Task: estimate the harmonic transition-state theory on optB88-vdW//rev-vdW-DF2 result for cleavage of bromine from surface-bound SiBr2Cl, with SiBrCl and Br both staying adsorbed, on Mo5Si3(110) terminated by silicon (remark: the same calculation in rev-vdW-DF2 missed its lab check on barriers; the saddle has no imaginary mode on a rigid slab; the saddle is mainly another motion than the bond's breaking).
Answer: log10 of the forward rate constant in s⁻¹ at 200 °C 10.6, log10 of the forward rate constant in s⁻¹ at 300 °C 10.9, log10 of the forward rate constant in s⁻¹ at 400 °C 11.2 and lg(k_rev/s⁻¹) at 300 °C, site-normalised, unit coverages 1.8

Task: estimate the r²SCAN+rVV10 result for the reaction C2H5* + H* → C2H6(g) (recombinative desorption) at two bonded surface atoms (Ga-C2H5 and P-H) on otherwise bare GaP(110) surface (1.25 nm² supercell) (remark: charges from the smooth valence density).
Answer: Bader partial charge q of the P reaction center in the transition state -0.71 e, Bader partial charge q of the Ga reaction center in the transition state 0.93 e, Bader partial charge q of the H reaction center in the transition state 0.03 e and Bader partial charge q of the C reaction center in the transition state -0.36 e

Q: What does r²SCAN+rVV10 give for the etch step *TiF3 + HF(g) → *TiF3-F + H (on 1 OH) (HF splitting its H-F bond; once the site has reacted with 3 HF) on clean anatase TiO2(001) (1.28 nm² surface cell) (remark: the surface is metastable, as it has a lower form)?
A: The interatomic Ti-F distance in the activated complex (bond made by the reaction) is 2.69 Å, the interatomic F-H distance in the activated complex (bond cleaved by the reaction) is 0.98 Å and the lower bound for the TS imaginary mode (magnitude) is 68 cm-1.

Task: estimate the RPBE//rev-vdW-DF2 result for HCHO* → CH2* + O* on Ru(0001) at an hfac precoverage of 1.3 nm⁻² (1.59 nm² cell, hfac: hexafluoroacetylacetonate) (remark: not checked against measurements).
Answer: ΔE of reaction with adsorbates at infinite separation -1.16 eV

Q: What does rev-vdW-DF2//r²SCAN+rVV10 give for the reaction CH3* + H* → CH4(g) (recombinative desorption) at facing atoms of two dimer rows (Si-CH3 and Si-H) on otherwise H-terminated Si(001)-(2×1) (2.36 nm² supercell) (remark: not checked against measurements)?
A: The energy of the separated products relative to the initial state is 2.14 eV, the reaction energy to the adsorbed products, before desorption is 1.99 eV and the energy of desorption of the volatile reaction product is 0.15 eV.

Q: What does PBEsol on HSE06 geometries give for an O vacancy (charge 0; 2.5 Å into the monoclinic HfO2 from the interface; nearest its centre are Hf at 2.0 Å, Hf at 2.2 Å and Hf at 2.2 Å) in a stack of monoclinic HfO2(001) on amorphous SiO2 (remark: atoms' shifts narrowly missed their lab check; one small model of the interface)?
A: The initial-state ΔBE(O 1s) due to the defect (single atom, higher ΔBE of 2 site types 3.7 Å from defect center) is 0.06 eV and the initial-state O 1s binding energy shift due to the defect, for a single atom 3.8 Å from the defect centre is -0.01 eV.

Task: estimate the r²SCAN on HSE06 geometries result for the Na_Mg-Va_O associate in rock-salt MgO (charge 0, spin 1/2, about C4v symmetry, nucleus: Na with 5 O at 2.21 to 2.22 Å, part of the defect, 4.27 Å from the atom with the most spin).
Answer: ²³Na nuclear quadrupole coupling constant 4.19 MHz and atomic spin population (Voronoi partitioning) 0.103 electrons

Task: estimate the HSE06 hybrid DFT result for a Ga vacancy near the Al2SiO5/GaN(0001) interface (GaN (000-1) N-face against Al2SiO5, interface 2, 4.1 Å into GaN, site bonded to 4 N) (remark: one site in one model; the defect moves or rebonds away from this site; includes a wider rearrangement of the stack; not converged with the cell's size; an unsure charge correction; this method missed its lab check; includes rebonding).
Answer: vertical trap level above EV of GaN, charge state +4 → +3 1.36 eV, energy gained by relaxing the defect in charge state +3 from the geometry of charge state +4 0.86 eV, vertical trap level above EV of GaN, charge state +3 → +4 -0.65 eV, energy gained by relaxing the defect in charge state +4 from the geometry of charge state +3 1.15 eV and configuration-coordinate difference ΔQ between the +4 and +3 charge states 12.4 amu^½ Å

Q: What does optB86b-vdW on r²SCAN geometries give for Si diffusion via vacancies in hexagonal ZrB2 (P6/mmm, hexagonal) (at a Zr lattice site with a paired Zr vacancy, rich limits bounded by the pure elements or by spontaneously forming vacancies, no competing compounds included) (remark: the same calculation in r2SCAN missed its lab check; may not be converged with the cell's size; diffusion in real samples may be far faster)?
A: The Ea for diffusion, equilibrium cv, Zr-rich is 8.82 eV and the Ea for diffusion, equilibrium cv, B-rich is 5.66 eV.

Q: What does r²SCAN on r²SCAN+rVV10 geometries give for a surface O atom (bonded to 2 Hf, and to C of the adsorbate; 0.1 Å above the adsorbate-free surface's top heavy atom) beside intact adsorbed hexafluorobutadiene on pristine monoclinic HfO2(-111) (surface concentration Γ = 0.76 nm⁻²) (remark: at best metastable, as a reacted form is lower)?
A: The Bader charge on O in the ground state is -1.29 e and the atoms-in-molecules (AIM) charge on O with the core vacancy present and its charge counted is -0.76 e.

Q: What does LAK on r²SCAN geometries give for a Ga atom (bonded to 4 O; 3.86 Å from the defect) at an O vacancy with one H 3.2 Å away (charge -1; as H on metal; the missing O was bonded to 3 Ga; the metals nearest to the vacant site are Ga at 1.6 Å, In at 1.8 Å, Ga at 2.1 Å, Ga at 3.1 Å and Ga at 3.4 Å) in In-Ga-O in the amorphous phase (In:Ga at. ratio 1:5) (remark: such values missed their lab check; a learned potential made the glass; metals trap two of the electrons, and in HSE06 such forms are almost never as stable as charge +1)?
A: The ⁷¹Ga quadrupole coupling C_Q (eQV_zz/h) is 6.9 MHz.

Q: What does harmonic transition-state theory on RPBE//rev-vdW-DF2 give for HCN* dissociation to CH* + N* over Si-precovered, Si-terminated tetragonal WSi2(112) (14.5 adatoms/nm²) (surface cell area 1.24 nm²) (remark: the surface itself rearranges; the search may have missed a lower arrangement of the layer)?
A: The lg(k_rev/s⁻¹) at 300 °C, site-normalised, unit coverages is -5.1 and the log10 of the reaction probability per gas-surface collision at 300 °C is 0.0.

Task: estimate the RPBE//r²SCAN+rVV10 result for the reaction O-H* + Ta(NMe2)5 → O-Ta(NMe2)4* + HNMe2 (first ligand exchange) on hydroxylated m-ZrO2(-111) surface bearing 2.3 terminal and 2.3 bridging OH plus 2.3 H2O per nm² (1.33 nm² surface cell) (remark: not checked against measurements).
Answer: E_ads before reaction (negative = bound) 0.86 eV, energy of the separated products relative to the separated reactants 0.53 eV, energy of reaction from isolated reactants to isolated products, at the best site identified 1.28 eV, product-complex energy relative to the separated reactants (products adsorbed, not yet desorbed) 1.25 eV and desorption energy of the volatile product -0.72 eV

Task: estimate the r²SCAN+rVV10 result for an isolated Ru adatom on 2 ML of pseudomorphic Rh on Cu(111) (remark: a lower site may have been missed; probably depends on the cell's size; functionals disagree on its spin; the slab's magnetism may be an artefact; the added element's arrangement is assumed).
Answer: nearest-neighbour distance to Rh at the saddle point for the most facile hop 2.42 Å, adatom z coordinate at the saddle point of the easiest hop, with the clean surface's topmost atom at z = 0 1.52 Å, Bader charge at the transition state of the lowest-barrier hop 0.28 e and adatom spin moment magnitude (Hirshfeld) at the lowest-barrier hopping saddle point 2.38 μB

Task: estimate the rev-vdW-DF2 result for an ordered monolayer of the carboxylic acid C7H6O2 (R-COOH → RCOO* + H*, R = phenyl, H* on a surface anion) on bare tetragonal SrTiO3(001), SrO-ended (2.2 molecules per nm², 2 per cell) (remark: this kind of calculation missed its lab check; such changes were mostly too negative).
Answer: coating-induced vacuum level shift without band bending 1.70 eV

Q: What does ωB97X-D3(BJ) give for the product complex of the gas-phase ligand exchange Mo(CH2CHCH2)Cp(CO)2 + SiCl4 → MoCpCl(CO)2 + SiCl3CH2CHCH2 (singlet state)?
A: The distance between the Mo and C atoms whose bond is broken in the reaction is 2.27 Å, the MBO(Mo–C) for the bond broken during the reaction is 1.35, the distance between the Si and Cl atoms whose bond is broken in the reaction is 4.80 Å, the MBO(Si–Cl) for the bond broken during the reaction is 0.00, the Mo–Cl separation for the bond created by the reaction is 2.49 Å and the molybdenum-chlorine bond order from Mayer analysis for the bond that the reaction forms is 0.89.